First-principles data

[r²SCAN on HSE06 geometries] theta-Al2O3, oxygen monovacancy, charge +1, spin 1/2, on the O site with 3 Al at a mean 1.83 Å, about Cs symmetry (remark: this charge is never the stable one): total net spin on aluminum atoms = 0.68 electrons, total net spin on oxygen atoms = 0.32 electrons
[r²SCAN on HSE06 geometries] 2H-AlN, nitrogen-on-aluminum antisite, charge -2, spin 1, about Cs symmetry: total net spin on aluminum atoms = 0.13 electrons, total net spin on nitrogen atoms = 1.87 electrons
[DD-PBE0 on HSE06 geometries] quartz (SiO2) in No. 154, aluminum incorporated on the silicon sublattice next to carbon incorporated on the silicon sublattice, charge +1, spin 1, about C1 symmetry: total net spin on aluminum atoms = -0.01 electrons, total net spin on carbon atoms = 0.00 electrons, total net spin on oxygen atoms = 2.03 electrons, total net spin on silicon atoms = -0.01 electrons